[DD-PBE0 on HSE06 geometries] HZO [Pc, No. 7], Fe incorporated on the Hf sublattice, polar orthorhombic phase, Hf and Zr in alternate (001) planes, charge +1, spin 5/2, about C1 symmetry, nucleus: Zr with 7 O at 2.03 to 2.25 Å, 3.31 Å from the atom with the most spin (remark: not checked against measurements; a lower, rearranged state exists): e²qQ/h (⁹¹Zr) = 20.2 MHz
[PBEsol on HSE06 geometries] monoclinic zirconia [P2₁/c, No. 14], La incorporated on the Zr sublattice, charge +2, spin 3/2, about C1 symmetry, nucleus: Zr with 7 O at 2.03 to 2.33 Å, 9.43 Å from the atom with the most spin (remark: a lower, rearranged state exists): e²qQ/h (⁹¹Zr) = 24.2 MHz, atomic spin population (Voronoi partitioning) = 0.006 electrons
[r2SCAN on HSE06 geometries] zircon-type ZrSiO₄, complex of an O vacancy and an O vacancy, charge +1, spin 1/2, about C2v symmetry, nucleus: Zr with 6 O at 2.11 to 2.23 Å, 2.95 Å from the atom with the most spin (remark: not checked against measurements): e²qQ/h (⁹¹Zr) = -40.3 MHz
[DD-PBE0 on HSE06 geometries] ferroelectric orthorhombic hafnium oxide, complex of Zr incorporated on the Hf sublattice and Zr incorporated on the Hf sublattice, charge -1, spin 1/2, about C1 symmetry, nucleus: Zr with 7 O at 2.08 to 2.40 Å, part of the defect, 3.23 Å from the atom with the most spin (remark: not checked against measurements; the electron may be partly the host's own): e²qQ/h (⁹¹Zr) = -16.1 MHz